r2SCAN gives Ba2Ag in Fm-3m a net magnetization of 0.00 Bohr magnetons per atom.
r2SCAN gives BaCsSb in P4/nmm a formation energy per atom of -0.98 eV/atom.
r²SCAN+rVV10 gives CsGaGeO4 in P63 a formation energy per atom of -2.04 eV/atom.
r2SCAN gives CoVAs in Pnma a formation energy per atom of -0.44 eV/atom.
r2SCAN gives FeCuLi2O4 in I-4m2 a density of 4.75 g/cm^3, an E_compound − E_competing phases of 37 meV atom⁻¹ and a cohesive energy of the solid of 4.46 eV/atom.
r2SCAN predicts that FeMn3N in P4/mmm has an average volume per atom of 11.9 Å³/atom.
an optimally tuned hybrid (PBE-based, with a spin-orbit correction) predicts that Ca2LaH7 in P3m1 has a calculated optimally tuned hybrid-functional separation between the lowest direct gap and the fundamental gap of 1.20 eV.
r²SCAN+U predicts that CoNaPO4 in Pnma has a net magnetization of 0.00 Bohr magnetons per atom.
r2SCAN gives Be2Fe5P in I4/mcm a net magnetization of 1.53 Bohr magnetons per atom.
the RPA on formation and cohesion (on PBEsol's orbitals) predicts that SrI2 in Pnma has a RPA energy of formation ΔE_f of -1.92 eV/atom and a RPA atomization energy per atom of 3.11 eV/atom. As measured, SrI2 (Pbca) has a formation enthalpy of -561.49 kJ/mol (single crystal, 298.15 K, solution calorimetry) and a cohesive energy of 225.5 kcal/mol (experimental atomization energy per formula unit).
r²SCAN+U gives MnB2O4 in C2221 a calculated smallest direct gap of 4.89 eV.
PBE predicts that Be2Pd3U in P6/mmm has an average volume per atom of 15.0 Å³/atom.
r2SCAN predicts that MnRe3Th2 in P63/mmc has a calculated band-gap energy of 0.00 eV.
r2SCAN gives Ru5Hf3B2 in P4/mbm (no spin) a density of 12.70 g/cm^3, a cohesive energy of the solid of 7.03 eV/atom and a total DOS at the Fermi energy of 0.59 per eV per atom.
PBE predicts that Zn2BeO3 in Cmc21 has a formation energy per atom of -1.83 eV/atom.
r²SCAN+U predicts that TaMnO3F in Cc has an average volume per atom of 12.5 Å³/atom.
r2SCAN predicts that RhReTi2 in Pm-3m has a net magnetization of 0.00 Bohr magnetons per atom.
r2SCAN predicts that IrCrV4Si2 in Pm has a maximum local moment m_max of 1.17 μ_B, a saturation magnetic polarisation J_s of 0.04 T and a magnitude of the spin polarisation P at the Fermi energy of 8 %.
r2SCAN predicts that ScNaP2Se6 in P2/c has a density of 3.70 g/cm^3, an E_compound − E_competing phases of 27 meV atom⁻¹ and a cohesive energy of the solid of 3.52 eV/atom.
r²SCAN+rVV10 predicts that K5Te3 in I4/m has a shear modulus of elasticity of 11 GPa and a tensile modulus of 28 GPa.
r2SCAN gives Cu2LaLiP2 in P-3m1 a K_0 of 95 GPa.
LDA gives BiNaGe2O6 in R3 (compare: mixture) a volume V calculated within the local density approximation (LDA) of 10.35 Å³/atom and a LDA-calculated formation enthalpy ΔH_f at 0 K of -1.824 eV/atom.
r2SCAN gives MgCaB4O8 in C2 a density of 2.72 g/cm^3, an E_compound − E_competing phases of 65 meV atom⁻¹ and a cohesive energy of the solid of 6.45 eV/atom.
r2SCAN predicts that RhLaN in P4/mmm has an average volume per atom of 18.0 Å³/atom.
r2SCAN gives Sr2As2O3Se2 in C2 a formation energy per atom of -1.80 eV/atom.
PBE gives MnSbS in P21/c (no spin) a shear modulus of elasticity of 77 GPa and a tensile modulus of 189 GPa.
r²SCAN+U predicts that CrAuK2F6 in P-3m1 has an average volume per atom of 17.8 Å³/atom.
r²SCAN+rVV10 gives Ta2CSe2 in R-3m a net magnetization of 0.00 Bohr magnetons per atom.
r²SCAN+rVV10 predicts that TcAg2Br6 in R-3 has a net magnetization of 0.00 Bohr magnetons per atom.
PBE gives UBaN3 in Pm-3m an average volume per atom of 16.4 Å³/atom.
r2SCAN predicts that NiCuRbF6 in Imma has a transport spin polarization for the optimal current direction of 0.0 %, a maximal altermagnetic spin-splitting energy of 0.00 eV, an average AM spin splitting of 0.000 eV and an energy by which the lowest altermagnetic ordering is favored over its best non-AM competitor of -39.1 meV per magnetic atom.
HSE06 predicts that CdB2O4 in P21/c has a formation energy per atom of -2.12 eV/atom.